crystal & case & theory & remark & result \\
\hline
AlCl3 adsorbed on AlN(10-10), with one F on each top Al and one H on each top N & coverage 1.08 per nm², intact & r²SCAN+rVV10 & - & net Bader charge on the adsorbate 0.06 e; vacuum level shift on adsorption 0.70 eV \\
N2 adsorbed on Mo(110), with half a layer of O in threefold hollows (2×1) & coverage 0.89 per nm², intact & r²SCAN+rVV10 & - & net Bader charge on the adsorbate -0.19 e; work function change on adsorption -0.03 eV \\
SF₆ on amorphous Al₂O₃ (7.2 F per nm²) & molecularly adsorbed at 0.90 per nm² & r²SCAN+rVV10 & one small patch, and a learned potential made the glass; the surface is metastable, as it has a lower form & net Bader charge on the adsorbate -0.01 e; vacuum level shift on adsorption -0.58 eV \\
Mo(CO)5 adsorbed on Si-terminated Mo3Si(110) & - & rev-vdW-DF2 & a bond is so stretched that an adsorbate may be little more than its pieces & net Bader charge on the adsorbate -1.41 e; work function change on adsorption (one adsorbate per 2.03 nm²) 0.48 eV; highest harmonic wavenumber of the adsorbate 1999 cm-1 \\